DFT results

At the r2SCAN level, rubidium copper gold oxide (Rb₂CuAuO₄) (Amm2, orthorhombic) shows a volume of 20.7 Å³/atom.